Computed values

With DFT-HSE06, we obtain for BaO₆PdSrZr (F-43m, No. 216) (remark: doubtful: the cell and its end members may not have kept one structure) a mixing enthalpy with respect to Fm-3m Ba₂ZrPdO₆ and Fm-3m Sr₂ZrPdO₆ of 4.585 meV/atom.